Task: estimate the r2SCAN result for the neutral Sr vacancy (VSr) in Sr-In-Al compound Sr2InAl7 (space group C2) (vs. pure elements, 30 atoms/cell) (remark: doubtful).
Answer: defect formation energy 2.96 eV

Q: What does PBEsol give for the neutral Ca vacancy (VCa) in 3R-CaSi2 (space group R-3m) (48-atom host supercell, Si-rich regime)?
A: The defect formation energy is 1.38 eV.

Task: estimate the PBEsol result for neutral interstitial C (C(i)) in Nb2CSn MAX phase (vs. pure elements, 32 atoms/cell).
Answer: defect formation energy 2.95 eV

Q: What does PET-OMat-S (machine-learned potential) give for a neutral Ga-on-Al antisite in ScGaAlN3 (space group Imm2) (30-atom cell, from the pure elements)?
A: The defect formation energy is 2.28 eV.

Task: estimate the PBEsol result for neutral interstitial Ag (Ag(i)) in hcp Ag (space group P63/mmc) (vs. pure elements, 36 atoms/cell).
Answer: defect formation energy 3.73 eV

Task: estimate the PBEsol result for a neutral S antisite on the Hg site (SHg) in Cd1 Hg1 S1 Se1 (space group Pmm2) (vs. pure elements, 32 atoms/cell).
Answer: defect formation energy 2.01 eV

Q: What does PBEsol give for a neutral Na-on-Li antisite in NaLiAl2O4 (space group C2/m) (32-atom cell, from the pure elements)?
A: The defect formation energy is 0.79 eV.

Task: estimate the r2SCAN+rVV10 result for the neutral Mo vacancy (Vac(Mo)) (site 1 of 2) in Mo2 Se1 Te7 V2 (space group P3m1) (vs. pure elements, 36 atoms/cell).
Answer: defect formation energy 3.78 eV

Task: estimate the MACE-MPA-0 (machine-learned potential) result for the neutral H interstitial (H(i)) in orthorhombic BaTiO3 (vs. pure elements, 30 atoms/cell).
Answer: defect formation energy 0.46 eV

Q: What does r2SCAN give for the neutral Ti vacancy (VTi) (site 1 of 2) in CuFeTi2O6 (copper iron titanium oxide) (space group R3) (vs. pure elements, 40 atoms/cell) (remark: doubtful: it includes the strain energy of another functional's geometry)?
A: The defect formation energy is 7.83 eV.

Q: What does PBEsol give for a neutral Ti vacancy in ZrTiH2 (space group Pmmm) (32-atom cell, from the pure elements)?
A: The defect formation energy is 2.76 eV.

Task: estimate the optB88-vdW result for the neutral S vacancy (VS) (site 1 of 3) in S3 Te1 Zr2 (space group P3m1) (vs. pure elements, 24 atoms/cell) (remark: doubtful: it includes the strain energy of another functional's geometry).
Answer: defect formation energy 4.16 eV

Task: estimate the RPBE result for the neutral H interstitial (H(i)) in Al4 As3 Ga4 P5 (space group Cm) (vs. pure elements, 32 atoms/cell) (remark: doubtful: it includes the strain energy of another functional's geometry).
Answer: defect formation energy 2.22 eV

Task: estimate the SevenNet-0 (machine-learned potential) result for a neutral Zr vacancy in monoclinic ZrO2 (space group P21/c) (24-atom cell, O-rich).
Answer: defect formation energy 5.61 eV

Q: What does SevenNet-l3i5+D3(BJ) (machine-learned potential) give for neutral interstitial Sn (Sn(i)) in TiSnSe4 (titanium tin selenide) (space group P3m1) (vs. pure elements, 24 atoms/cell)?
A: The defect formation energy is 0.05 eV.

Task: estimate the PBEsol result for the neutral Pb vacancy (VPb) (3-fold site) in tetragonal Pb3O4 (28-atom host supercell, O-rich regime).
Answer: defect formation energy 2.06 eV

Q: What does r2SCAN give for the neutral Ni vacancy (VNi) in weberite-type Na2NiAlF7 (vs. pure elements, 44 atoms/cell) (remark: doubtful: it includes the strain energy of another functional's geometry)?
A: The defect formation energy is 5.71 eV.

Q: What does r2SCAN give for a neutral Sn-on-Ge antisite (next to 2 Si and 2 Sn) in SnSi2Ge3 (space group I-4m2) (under +1% of biaxial strain in the (001) plane, 54-atom cell, from the pure elements)?
A: The defect formation energy is 0.38 eV.

Q: What does r2SCAN give for the neutral N vacancy (VN) (site 5 of 8) in Ge5 N8 Si1 (space group Pm) (vs. pure elements, 28 atoms/cell)?
A: The defect formation energy is 3.00 eV.

Q: What does PBEsol give for neutral interstitial Cr (Cr(i)) in CrF3 (chromium fluoride) (space group R-3c) (32-atom host supercell, Cr-rich regime)?
A: The defect formation energy is 3.32 eV.

Q: What does r2SCAN give for the neutral Ge vacancy (VGe) in SnGe (tin germanide) (space group F-43m) (32-atom host supercell, Sn-rich regime)?
A: The defect formation energy is 2.18 eV.

Q: What does LDA give for a neutral Cu vacancy in theta-Al2Cu (space group I4/mcm) (24-atom cell, Al-rich) (remark: doubtful: it includes the strain energy of another functional's geometry)?
A: The defect formation energy is 0.89 eV.

Task: estimate the PBE result for the neutral Ge vacancy (VGe) in Ba1 Ge2 O6 Sr1 (space group P4/mmm) (vs. pure elements, 40 atoms/cell) (remark: doubtful: it includes the strain energy of another functional's geometry).
Answer: defect formation energy 7.31 eV

Task: estimate the PET-OMAD-S (machine-learned potential) result for a neutral C antisite on the N site (CN) (site 2 of 2) in C1 N4 Ti5 (space group C2/m) (vs. pure elements, 30 atoms/cell).
Answer: defect formation energy 1.84 eV